| crystal | symmetry | method | remark | polycrystalline transverse sound velocity [km/s] | elastic Debye temperature θ_D [K] |
|---|---|---|---|---|---|
| ordered InP0.5Sb0.5 | #8 | PBEsol | - | 2.168 | 232.7 |
| MgZn5Te2Se4 | Cm | PBEsol | - | 2.075 | 237.3 |
| Hf2 In6 La1 Zn3 | #12 | PET-MAD-S 1.6 (machine-learned potential) | - | 2.067 | 247.1 |
| Al3 In1 P2 Sb2 | #8 | PET-MAD-S 1.6 (machine-learned potential) | - | 2.787 | 312.1 |
| CsKSb2STe2Se | P1 | PBEsol | - | 1.070 | 106.4 |
| Y5Co4Cu | P4/mmm | PBEsol | - | 2.507 | 316.3 |
| Cs2 Nb1 Rb1 Se3 Te1 | #8 | MACE-MPA-0 (machine-learned potential) | - | 1.075 | 103.1 |
| Ba1 Ca1 O8 W2 | #82 | PET-MAD-S 1.6 (machine-learned potential) | - | 2.176 | 294.9 |
| ordered Zn0.75Cd0.25O2 | #148 | MACE-MPA-0 (machine-learned potential) | - | 2.825 | 426.6 |
| W3Ta8Mo | Immm | PET-OMAD-S (machine-learned potential) | - | 1.591 | 209.2 |
| Co2 Cr1 | #69 | PBEsol | doubtful: it relaxed to a cell whose proportions differ from the given one's by over 8% | 3.872 | 591.7 |
| Be3 Cd2 S4 Se2 Zn1 | #1 | PET-OMAD-S (machine-learned potential) | - | 2.766 | 345.8 |
| Co6 Ga1 V3 Zn2 | #71 | PET-OMat-S (machine-learned potential) | - | 2.876 | 422.6 |
| Hf1 N4 Zr2 | #8 | PBEsol | - | 3.990 | 558.0 |
| Li1 Mg3 Sc8 | #8 | SevenNet-l3i5 (machine-learned potential) | - | 2.758 | 320.0 |
| Se2 Te1 Zr3 | #155 | SevenNet-0 (machine-learned potential) | - | 2.382 | 284.5 |
| C2 Ge2 Mn3 V1 | #156 | PBEsol | - | 3.668 | 548.8 |
| Ag1 Be1 Cu1 Ge1 Se4 | #82 | PET-OMat-S (machine-learned potential) | - | 2.129 | 252.1 |
| Cu2 Ge1 Se1 Te2 | #36 | PBEsol | - | 1.935 | 222.6 |
| B3 Ga1 N4 | #156 | PBEsol | - | 7.121 | 1215 |
| Cl4 F4 K1 Rb3 | #38 | SevenNet-l3i5 (machine-learned potential) | - | 1.545 | 174.8 |
| VMoWS4 | Cm | MACE-MPA-0 (machine-learned potential) | not the ground state | 3.172 | 415.0 |
| Cs3KAg2Sb2 | Pm | Hartree-Fock | - | 1.054 | 96.55 |
| Bi2 Mn2 Sr1 | #164 | HSE06 | not the ground state | 1.856 | 194.6 |
| ZrTiN2O | C2/m | PBEsol | - | 4.392 | 637.1 |
| Cu4 S1 Se5 Zr2 | #8 | PET-OMAD-S+D3(BJ) (machine-learned potential) | - | 2.145 | 269.6 |
| Be4Si3CN8 | C2 | PBEsol | - | 7.024 | 1155 |
| Ag1 Ca2 Mg1 | #38 | r2SCAN | - | 1.958 | 210.8 |
| Cd2 Mg1 S5 Zn2 | #44 | PBEsol | - | 2.349 | 280.8 |
| Al1 Fe2 Mn4 Pb1 | #139 | SevenNet-0 (machine-learned potential) | - | 2.405 | 338.0 |
| N3 Sc1 W1 | #11 | r2SCAN | - | 2.909 | 403.6 |
| Nb2PdPt5 | C222 | PET-MAD-S 1.6 (machine-learned potential) | - | 2.406 | 320.1 |